When a Ti$_{2}$AlN(10$\bar{1}$0)/CaTiSiO$_{5}$(100) stack is calculated with r²SCAN+rVV10, the shortest interatomic distance across the interface is 1.86 Å and the interface dipole is 0.264 eV.

When a RhTe(10$\bar{1}$0)/Si(110) stack, lattice match 2 is calculated with r²SCAN+rVV10, the shortest interatomic distance across the interface is 2.35 Å and the interface dipole is -0.280 eV.

When a Pt(100)/PdS(001) stack is calculated with r²SCAN+rVV10, the shortest interatomic distance across the interface is 2.24 Å and the interface dipole is 0.478 eV.

When a Ta$_{2}$Ni(110)/ThS$_{2}$(001) stack is calculated with r²SCAN+rVV10, the shortest interatomic distance across the interface is 2.43 Å and the interface dipole is 0.295 eV.

When a TaN(10$\bar{1}$1) [P$\bar{6}$2m]/triclinic HfZrO$_{4}$(001) [baddeleyite (001)] stack is calculated with r²SCAN+rVV10, the shortest interatomic distance across the interface is 1.95 Å and the interface dipole is 0.107 eV.

We ran r²SCAN+rVV10 on a TiN(100)/RbHgF$_{3}$(100) stack and found that its shortest interatomic distance across the interface is 1.76 Å and its interface dipole is -1.97 eV.

When a PtSb(10$\bar{1}$0)/BaWO$_{4}$(001) stack is calculated with r²SCAN+rVV10, the shortest interatomic distance across the interface is 2.79 Å and the interface dipole is 0.170 eV.

When a W$_{2}$C(101)/Y$_{2}$SiO$_{5}$(10$\bar{1}$) stack is calculated with r²SCAN+rVV10, the shortest interatomic distance across the interface is 1.97 Å and the interface dipole is 1.61 eV.

We ran r²SCAN+rVV10 on a Ti$_{3}$Al(0001)/Li$_{3}$P(0001) stack and found that its shortest interatomic distance across the interface is 2.47 Å and its interface dipole is 2.61 eV.

We ran r²SCAN+rVV10 on Fm-3m Au(100) on C2/m Sc2Si2O7(110), fit 3 and found that its shortest interatomic distance across the interface is 2.47 Å and its interface dipole is 0.367 eV.

We ran r²SCAN+rVV10 on a Sc$_{2}$C(0001)/BaAl$_{2}$O$_{4}$(0001) stack and found that its shortest interatomic distance across the interface is 2.20 Å and its interface dipole is 1.85 eV.

When a Sn(100)/Sr$_{4}$As$_{2}$O(001) stack, lattice match 2 is calculated with r²SCAN+rVV10, the shortest interatomic distance across the interface is 2.76 Å and the interface dipole is 1.58 eV.

When a ScAl$_{3}$(110)/CoCr$_{2}$O$_{4}$(110) stack, lattice match 2 is calculated with r²SCAN+rVV10, the shortest interatomic distance across the interface is 1.82 Å and the interface dipole is -0.683 eV.

When P63/mmc Zr2InN(0001) on F-43m BN(110) is calculated with r²SCAN+rVV10, the shortest interatomic distance across the interface is 2.14 Å and the interface dipole is -0.624 eV.

When a ScNi$_{2}$(100)/ZrGeO$_{4}$(001) stack is calculated with r²SCAN+rVV10, the shortest interatomic distance across the interface is 2.00 Å and the interface dipole is -1.30 eV.

We ran r²SCAN+rVV10 on Pnma Nb2C(011) on P21/c Ca3WO6(001) and found that its shortest interatomic distance across the interface is 2.04 Å and its interface dipole is 0.932 eV.

When Mg(0001) [P6_3/mmc] on a RbLaS2(0001) [R-3m] substrate, lattice match 2 is calculated with r²SCAN+rVV10, the shortest interatomic distance across the interface is 3.94 Å and the interface dipole is 1.47 eV.

When a Cu(110)/ZnPtF$_{6}$(01$\bar{1}$2) stack is calculated with r²SCAN+rVV10, the shortest interatomic distance across the interface is 1.91 Å and the interface dipole is -2.17 eV.

We ran r²SCAN+rVV10 on I4/mmm NbPd3(112) on P63mc AlN(11-20) and found that its shortest interatomic distance across the interface is 2.01 Å and its interface dipole is 0.900 eV.

When a TiN(100)/ZnGeP$_{2}$(110) stack is calculated with r²SCAN+rVV10, the shortest interatomic distance across the interface is 2.62 Å and the interface dipole is -2.40 eV.

When a Ta$_{2}$GaC(0001)/La$_{2}$Si$_{2}$O$_{7}$(011) stack is calculated with r²SCAN+rVV10, the shortest interatomic distance across the interface is 2.15 Å and the interface dipole is 3.14 eV.

When a Fe(110)/KNdTe$_{2}$(0001) stack is calculated with r²SCAN+rVV10, the shortest interatomic distance across the interface is 3.39 Å and the interface dipole is 2.67 eV.

When a Mo(110)/GaAs(110) stack is calculated with r²SCAN+rVV10, the shortest interatomic distance across the interface is 2.48 Å and the interface dipole is 0.167 eV.

When a Sn(110)/AlF$_{3}$(0001) stack is calculated with r²SCAN+rVV10, the shortest interatomic distance across the interface is 2.48 Å and the interface dipole is -2.20 eV.

We ran r²SCAN+rVV10 on a TmMg(100)/La$_{2}$TiO$_{5}$(010) stack and found that its shortest interatomic distance across the interface is 2.11 Å and its interface dipole is 1.67 eV.

We ran r²SCAN+rVV10 on a CuAl(001)/Si(100) stack and found that its shortest interatomic distance across the interface is 2.23 Å and its interface dipole is -0.0821 eV.

We ran r²SCAN+rVV10 on P63mc GaN(11-20) on Cmcm InPO4(011) and found that its shortest interatomic distance across the interface is 1.94 Å.

We ran r²SCAN+rVV10 on Fm-3m Pt(111) on Pbcn AlTaO4(010) and found that its shortest interatomic distance across the interface is 2.22 Å and its interface dipole is 1.11 eV.

When a PtCoO$_{2}$(01$\bar{1}$2)/IrAs$_{3}$(110) stack is calculated with r²SCAN+rVV10, the shortest interatomic distance across the interface is 2.23 Å and the interface dipole is 0.768 eV.

We ran r²SCAN+rVV10 on Fm-3m Au(110) on I-42d MgSiAs2(101) and found that its shortest interatomic distance across the interface is 2.38 Å and its interface dipole is 0.778 eV.

We ran r²SCAN+rVV10 on P63/mmc BaNiO3(10-10) on P3221 SiO2(10-10) and found that its shortest interatomic distance across the interface is 1.69 Å.

When a NiSb(10$\bar{1}$0)/cubic C(100) stack is calculated with r²SCAN+rVV10, the shortest interatomic distance across the interface is 2.09 Å and the interface dipole is -0.857 eV.